First-principles data

At the a collision-limit estimate on ωB97M(2)//PBE0-D3(BJ) level, the gas-phase reaction SnEt2 → SnEt + Et (remark: not checked against measurements) shows a log10 k∞ (s⁻¹), upper bound, 200 °C of -4.3, a log10 k∞ (s⁻¹), upper bound, 300 °C of -0.1 and a log10 k∞ (s⁻¹), upper bound, 400 °C of 2.8.
At the r2SCAN on r2SCAN+rVV10 geometries level, a surface Si atom (bonded to Cl and 2 Si, and to S of the adsorbate; 1.9 Å below the adsorbate-free surface's top heavy atom; one of 2 alike) beside adsorbed atomic S on (2×1)-reconstructed Si(100) surface with each dimer atom capped by one Cl (at a coverage of 0.85/nm²) (remark: a bond of the surface opens) shows a Bader effective charge of silicon in the ground state of 1.36 e and an atoms-in-molecules (AIM) charge on Si with the core vacancy present and its charge counted of 0.12 e.
At the DFT-r2SCAN level, a Ga atom (bonded to 4 O at 1.80 to 1.87 Å) (the higher in coupling of 2 such) in amorphous Ga-Zn mixed oxide with a molar Ga-to-Zn ratio of 1:5 (undefected host, quenched structure no. 1) (remark: such values missed their lab check; a learned potential made the glass) shows a ⁷¹Ga quadrupolar coupling constant C_Q of 15.9 MHz and an electric field gradient asymmetry parameter of 0.22.
According to PBEsol at r2SCAN's lattice, interstitial N (Nᵢ) in 4H-SiC (P6₃mc) (4H polytype, charge +1, C1 but nearly Cs symmetry, local vibrational mode: the 3rd highest of 3, in a phonon gap) (remark: its lab check passed, but had no case like this) has a harmonic vibrational frequency of 627 cm⁻¹.
According to optB88-vdW//r2SCAN+rVV10, the reaction Hf(NEtMe)4 → C12H31HfN4* + H* (by C-H scission; Hf(NEtMe)4 = tetrakis(ethylmethylamido)hafnium) at a full inhibitor layer of butanal (bound by butanal → C4H7O* + ½ H2; 3.8 per nm²), less one molecule per cell, on bare (0001) face of ruthenium (cell footprint 1.57 nm²) (remark: not checked against measurements; the inhibitors move aside, over an unknown barrier) has a transition-state level, with the zero of energy at the separated reactants of -0.54 eV, a transition-state energy relative to the adsorbed state of 0.83 eV, a transition-state energy difference between the inhibited and uninhibited surfaces (inhibited − uninhibited, each at its best site) of 2.09 eV and an E(adsorbed products) − E(separated reactants) of -1.47 eV.
At the a collision-limit estimate on PBE0-D3(BJ) level, the gas-phase reaction Si(iPr)4 → Si(iPr)3 + iPr (remark: not checked against measurements) shows a log10 k∞ (s⁻¹), upper bound, 200 °C of -13.8, a log10 k∞ (s⁻¹), upper bound, 300 °C of -7.7 and a log10 k∞ (s⁻¹), upper bound, 400 °C of -3.3.
At the B3LYP-D4/C-PCM level, the GeH₂(GeH₃)-GeH₃/H2O etch reaction (germanium cluster model, Ge-Ge bond breaking, HF-assisted, aqueous) (with 3 extra water molecules treated explicitly, 1 mol L⁻¹ etchant, direct pathway involving no adduct) (remark: this method missed its lab check; ωB97M-V's barriers for Ge and SiGe are far above those from measured etch rates) shows a G(top) − G(bottom) at 25 °C for the two points that set the ωB97M-V barrier of 175.8 kJ/mol.
At the transition-state theory with Eckart tunneling on PW6B95-D3(BJ)//ωB97X-D3(BJ) level, the gas-phase reaction TiCl₄ + CH₃OH → Ti(CH₃O)Cl₃ + HCl (remark: the same calculation in ωB97M-V missed its lab check on rates) shows a log10 of the high-pressure-limit rate constant (cm³ molecule⁻¹ s⁻¹) at 100 °C of -16.7, a log10 of the high-pressure-limit rate constant (cm³ molecule⁻¹ s⁻¹) at 200 °C of -16.0, a log10 of the high-pressure-limit rate constant (cm³ molecule⁻¹ s⁻¹) at 300 °C of -15.5 and a log10 of the high-pressure-limit rate constant (cm³ molecule⁻¹ s⁻¹) at 400 °C of -15.2.
According to rev-vdW-DF2 on r2SCAN+rVV10 geometries, the reaction Si-O + HF → Si-F + H-O of one molecule with one Si-O bond in a-SiO₂ (1 OH per 6 Si, Si₃₆O₇₅H₆ supercell) (single typical site: bond length 1.62 Å, Si under attack with 4 O neighbors, departing O with 2 Si neighbors and a bond angle of 142°) (remark: the same calculation in r2SCAN+rVV10 missed its lab check on reaction energies; the glass is a bond-switching model) has an energy of reaction from the separated gas molecule and glass, negative when energetically favored of -0.04 eV.
At the RPBE//rev-vdW-DF2 level, the reaction CHCHC* → CCHC* + H* on Rh(111) precovered with 4.0 I per nm² (1.01 nm² cell) shows an activation energy from the adsorbed reactant of 0.88 eV, a reverse activation energy relative to the separately adsorbed products of 0.50 eV and a coverage-induced shift of the transition-state energy from its clean-surface value, both relative to the gas phase of 0.83 eV.
According to ωB97M-V//ωB97X-D3(BJ), the reaction CHBr₂(g) → CHBr(g) + Br(g) (remark: not checked against measurements; a ground state's spin is unsure) has a bond dissociation energy at 0 K of 2.91 eV.
According to DFT-PBEsol, a single Cu adatom at a B step (with a triangular microfacet), with Ti in every second site of its edge, of Cu(111) (remark: the added element's arrangement is assumed) has a nearest-neighbour distance to Cu at the foot of the step of 2.37 angstrom, a Bader atomic charge at the step foot of -0.18 e and an absolute Hirshfeld spin magnetic moment at the base of the step of 0.00 μB.
According to harmonic transition-state theory on optB88-vdW//rev-vdW-DF2, the reaction TaF* → Ta* + F* on N-terminated ε-TaN(10-11) (remark: the same calculation in rev-vdW-DF2 missed its lab check on barriers) has a log10(k1/s⁻¹), forward step, T = 200 °C of -1.5, a log10(k1/s⁻¹), forward step, T = 300 °C of 0.9, a log10(k1/s⁻¹), forward step, T = 400 °C of 2.6 and a log10 of the reverse rate coefficient in s⁻¹ per surface site at 300 °C, for unit coverages of the reacting species of 6.5.
At the r2SCAN+rVV10 level, antipolar Pbca ZrO₂ co-doped with 6.25% Y and 3.12% Ti on the cation sublattice and charge-compensated by 1.56% vacancies on the O sublattice (fully relaxed, single Zr₂₉Y₂TiO₆₃ SQS) shows an average volume per cation of 33.85 Å3.
According to DFT-r2SCAN, an O atom (bonded to 2 In and 2 Zn; 3.79 Å from the defect) at interstitial H (charge -1; as H on metal; nearest metals In at 1.8 Å, Zn at 1.9 Å, Zn at 1.9 Å, Zn at 2.3 Å and Ga at 3.2 Å) in amorphous In-Ga-Zn oxide (In:Ga:Zn = 2:1:1) (remark: not checked against measurements; a learned potential made the glass; usually not the lowest form at this charge; without the cell's charged background, about 0.2 eV higher per unit of positive charge; with the core hole its sign may differ) has an initial-state oxygen 1s core-electron binding energy minus its mean value in the film without defects of -0.36 eV and an initial-state ΔBE(O 1s) vs. the same atom without the defect of -0.38 eV.
At the DFT-r2SCAN level, Si_Al at the (111) intrinsic stacking fault in AlAs (F-43m) (net charge +1 e) shows a Q_Bader(Si), site nearest the fault plane of 1.21 e, a nearest-neighbor distance of Si on the site nearest the fault plane of 2.394 angstrom, a QTAIM charge of Si at a site remote from the fault of 1.21 e and a shortest bond length of Si in the bulk-like region away from the fault of 2.395 angstrom.